compound, system, method, remark, harmonic free energy of adsorption at 10 Pa (200 °C) [eV], harmonic free energy of adsorption at 10 Pa (300 °C) [eV], harmonic free energy of adsorption at 10 Pa (400 °C) [eV]
surface-bound CH3 on aluminum-terminated RuAl(100), -, RPBE//rev-vdW-DF2, the same calculation in rev-vdW-DF2 missed its lab check on binding energies, -0.87, -0.65, -0.43
Si3H8 adsorbed on Co/Si-terminated CoSi(100), -, r2SCAN+rVV10//rev-vdW-DF2, "the same calculation in rev-vdW-DF2 missed its lab check on binding energies; an adsorbate has partly split; some starts fell apart, so it may be short-lived; the slab's lower magnetic state isn't used", -2.55, -2.24, -1.94
NiCp(NO) adsorbed on Al/Ni-terminated NiAl(110), -, rev-vdW-DF2, this method missed its lab check on binding energies, -0.77, -0.49, -0.22
Co(iPr-dad)2 adsorbed on Si-terminated CoSi2(111), "iPr-dad: 1,4-diisopropyl-1,4-diazabutadiene", r2SCAN+rVV10//rev-vdW-DF2, the same calculation in rev-vdW-DF2 missed its lab check on binding energies, 0.22, 0.55, 0.88
C2H4 adsorbed on Si-terminated hexagonal MoSi2(10-11), -, rev-vdW-DF2, this method missed its lab check on binding energies, -0.17, 0.09, 0.34
CH3CH2OH adsorbed on Mo(110), -, optB88-vdW//rev-vdW-DF2, the same calculation in rev-vdW-DF2 missed its lab check on binding energies, 0.28, 0.53, 0.77
CH4 adsorbed on the Al/Ir-terminated IrAl(110) surface, -, optB88-vdW//rev-vdW-DF2, the same calculation in rev-vdW-DF2 missed its lab check on binding energies, 0.65, 0.80, 0.95
CH3NCH2 adsorbed on Si-terminated PtSi(011) (axes b < a < c), -, r2SCAN+rVV10//rev-vdW-DF2, the same calculation in rev-vdW-DF2 missed its lab check on binding energies, -0.96, -0.69, -0.43
AlBr adsorbed on Al-terminated Al3Ti(110), -, RPBE//rev-vdW-DF2, the same calculation in rev-vdW-DF2 missed its lab check on binding energies, -0.60, -0.36, -0.13
surface-bound Si2Cl6 on silicon-terminated NbSi2(10-12), -, rev-vdW-DF2, this method missed its lab check on binding energies, 0.79, 1.05, 1.31
H2O(ads) on Ru(10-15), -, RPBE//rev-vdW-DF2, the same calculation in rev-vdW-DF2 missed its lab check on binding energies, 0.65, 0.86, 1.06
SiO adspecies on the Si-terminated (011) surface of IrSi (cell axes b < a < c), -, optB88-vdW//rev-vdW-DF2, the same calculation in rev-vdW-DF2 missed its lab check on binding energies, -1.89, -1.63, -1.38
Ti(CH3)Cl3 on Si-terminated C54-TiSi2(111), -, r2SCAN+rVV10//rev-vdW-DF2, "the same calculation in rev-vdW-DF2 missed its lab check on binding energies; some starts fell apart, so it may be short-lived", 0.33, 0.61, 0.88
cyclo[C(CH3)(SiH3)CHCHCHCH] adsorbed on Sc/Si-terminated ScSi(010) (axes c < a < b), -, r2SCAN+rVV10//rev-vdW-DF2, the same calculation in rev-vdW-DF2 missed its lab check on binding energies; the program warned about an electronic state, -0.87, -0.57, -0.28
CH3CH(CH3)CH3* on the Mo/N-terminated β-Mo2N(001) surface, -, optB88-vdW//rev-vdW-DF2, the same calculation in rev-vdW-DF2 missed its lab check on binding energies, 0.48, 0.71, 0.93
adsorbed TaF4 species on the N-terminated (10-11) facet of ε-phase TaN, -, optB88-vdW//rev-vdW-DF2, the same calculation in rev-vdW-DF2 missed its lab check on binding energies, -3.06, -2.76, -2.47
CH3NC(CH3)NCH2 adsorbed on θ-CuAl2(001) with Al termination, -, rev-vdW-DF2, this method missed its lab check on binding energies, -1.97, -1.67, -1.37
AlH2I adsorbed on Cu(111), -, r2SCAN+rVV10//rev-vdW-DF2, the same calculation in rev-vdW-DF2 missed its lab check on binding energies, -1.20, -0.94, -0.69
C2H2 adsorbed on the N/Ti-terminated TiN(100) surface, -, rev-vdW-DF2, this method missed its lab check on binding energies, 0.54, 0.79, 1.04
RhCp(CO)2 adsorbed on Rh(211), -, optB88-vdW//rev-vdW-DF2, the same calculation in rev-vdW-DF2 missed its lab check on binding energies; a bond is so stretched that an adsorbate may be little more than its pieces, -3.26, -2.96, -2.66
"SiCl4/RuSi(110) (CsCl-type, Ru/Si-terminated)", -, r2SCAN+rVV10//rev-vdW-DF2, the same calculation in rev-vdW-DF2 missed its lab check on binding energies, 0.64, 0.87, 1.10
"CH3NCCH2 on Si-terminated MnP-type RhSi(011), axes b < a < c", -, RPBE//rev-vdW-DF2, the same calculation in rev-vdW-DF2 missed its lab check on binding energies, 0.23, 0.53, 0.82
surface-bound CH2CHNH2 on silicon-terminated NiSi2(111), -, rev-vdW-DF2, this method missed its lab check on binding energies, 0.37, 0.66, 0.96
Al(CH3CH(CH2)CH3)I2 on the Al/Sc-terminated Al3Sc(111) surface, -, RPBE//rev-vdW-DF2, "the same calculation in rev-vdW-DF2 missed its lab check on binding energies; some starts fell apart, so it may be short-lived", 0.45, 0.74, 1.02